Calculated properties

| crystal | space group | case | method | remark | result |
|---|---|---|---|---|---|
| LiZrMn2Se6 | P-3m1 | neutral Zr interstitial, 30-atom cell | PBEsol+DMFT | - | long-time d-shell moment in the paramagnet (maximum over sites) 4.322 μB; largest equal-time local magnetic moment of any d shell 4.384 μB |
| TaNb3Ni4 | I4mm | - | MACE-MPA-0 (machine-learned potential) | - | incompressibility 150 GPa |
| NaAg3ZrSe4 | P-43m | Sr_Na center, on 1 of 4 sublattice sites | DFT (PBEsol) | - | substitutional energy -0.40 eV |
| double perovskite MgLa2RhO6 | - | (010) facet, thickness t = 11.2 Å | hybrid DFT (HSE06) | - | largest atomic spin magnetic moment 0.626 μB |
| Y5Sn3 | P6_3/mcm | La_Y center (15-fold site), on 1 of 20 sublattice sites | DFT (PBEsol) | - | substitutional energy 0.31 eV |
| ScInN2 | Pmc2_1 | - | DFT (r2SCAN) | - | heat of formation -1.00 eV per atom |
| HfZr2Pd | P4/mmm | neutral Hf vacancy, 32-atom cell, from the pure elements | hybrid DFT (HSE06) | doubtful: it includes the strain energy of another functional's geometry | E_f 3.00 eV |
| V3W | Fm-3m | neutral H_i center, 32-atom simulation cell, W-rich chemical potentials | SG4 | doubtful: it includes the strain energy of another functional's geometry | E_f -0.33 eV |
| Mg2Hg2Zn3S7 | Cm | - | DFT (PBEsol) | - | heat of formation -0.79 eV per atom |
| Mg9In2Sn | P4/mmm | neutral V_Mg center (site 2 of 4), 24-atom host supercell, chemical potentials taken from the elemental phases | DFT (LDA) | - | E_f 0.83 eV |
| Li2CaPbCl6 | R3 | Cd_Li center (site 2 of 2), on 1 of 8 sublattice sites | BLYP | - | computed largest energy gap near the Fermi level 2.571 eV; computed E_LUMO − E_HOMO 0.161 eV |
| Ga2GeS | I-42d | - | PBEsol+D3 | doubtful: it includes the strain energy of another functional's geometry | heat of formation -0.37 eV per atom |
| WSb2S | C2/m | (110) facet, thickness t = 9.4 Å | DFT (r2SCAN) | - | work function 4.48 eV |
| In3AlAs4 | P3m1 | neutral In_Al center, supercell of 32 atoms | hybrid DFT (HSE06) | - | computed largest energy gap near the Fermi level 0.836 eV; computed E_LUMO − E_HOMO 0.836 eV |
| SrIr4Ga2Ge4 | - | (001) film, about 9 Å thick (on the ordered crystal's own axes) | DFT (PBEsol) | - | a-axis lattice constant 6.649 angstrom; ⟨d_NN⟩ 2.478 angstrom; z_max − z_min of the atomic positions 8.155 angstrom |
| HfPd4In3 | I4/mmm | neutral Pd_Hf center, 32-atom host supercell, chemical potentials taken from the elemental phases | DFT (LDA) | doubtful: it includes the strain energy of another functional's geometry | E_f 1.46 eV |
| WSSe | Pm | neutral V_S center (site 2 of 4), supercell of 24 atoms | r2SCAN+D3(BJ) | - | average outward relaxation of the first-neighbor shell around the defect -0.056 angstrom; largest displacement of a host atom 0.083 angstrom |
| CoTeS2 | R-3m | neutral V_Co center, 28-atom host supercell, chemical potentials taken from the elemental phases | PET-OMat-S (machine-learned potential) | - | E_f 1.80 eV |
| CmPd3 | Pm-3m | neutral Pd_Cm center, supercell of 32 atoms | DFT (PBEsol) | - | spin polarization P close to the Fermi level 0.13 %; total spin magnetic moment of the cell 7.454 μB; largest atomic spin magnetic moment 6.609 μB |
| ZrTaCSn | P-3m1 | - | PET-OMAD-S (machine-learned potential) | - | C44 98.64 GPa; Poisson's ratio (Voigt–Reuss–Hill average) 0.275; polycrystalline longitudinal sound velocity 4.951 km s⁻¹; S-wave velocity of the polycrystalline material 2.757 km s⁻¹; elastic Debye temperature θ_D 359.7 K |
| Ag2PO4 | I4/mmm | neutral V_Ag center, 28-atom host supercell, chemical potentials taken from the elemental phases | hybrid DFT (HSE06) | doubtful: it includes the strain energy of another functional's geometry | E_f 1.30 eV |
| Cu6Zn | R-3 | - | DFT (r2SCAN) | - | a-axis lattice constant 6.752 angstrom; length of lattice vector c 6.227 angstrom |
| MgScRhPd | F-43m | (110) facet, thickness t = 6.7 Å | vdW-DF3-opt1 | doubtful: it includes the strain energy of another functional's geometry | E_surf 1.59 J/m² |
| Nb6Mo5Ge | C2/m | neutral Ge_Mo center (site 2 of 3), 24-atom host supercell, chemical potentials taken from the elemental phases | DFT (PBEsol) | - | E_f -0.15 eV |
| Sc4PtAu3 | Pmmm | neutral V_Sc center (next to 4 Au and 4 Pt), supercell of 32 atoms | hybrid DFT (HSE06) | - | D(E) averaged from about 0.4 eV below to about 0.4 eV above E_F 0.517 states/eV per atom |
| LuFe4Ge2 | - | film with its surfaces parallel to the (100) planes, approx. thickness 10 Å, Pb instead of the outermost Ge | hybrid DFT (HSE06) | doubtful | work function 4.54 eV |
| Mo2Pd10CuAg3 | Amm2 | - | MACE-MPA-0 (machine-learned potential) | - | incompressibility 154 GPa |
| CsLiMoO4 | P63 | - | hybrid DFT (HSE06) | - | volume 19.7 Å^3/atom |
| RhTeCl | - | neutral Cl_Te center in a sheet, supercell of 36 atoms | r2SCAN+rVV10 | - | total spin magnetic moment of the cell 1 μB; largest atomic spin magnetic moment 0.397 μB |
| W2Cr | I4/mmm | (101) facet, thickness t = 11.6 Å | DFT (r2SCAN) | - | work function 3.78 eV |
| Fe13Sn3 | Pm-3m | - | DFT (r2SCAN) | - | net magnetic moment μ 2.12 μ_B/atom |
| AgZn4 | I4/m | (110) facet, thickness t = 4.3 Å | DFT (PBEsol) | doubtful | D(E) averaged from about 0.2 eV below to about 0.2 eV above E_F 0.395 states/eV per atom |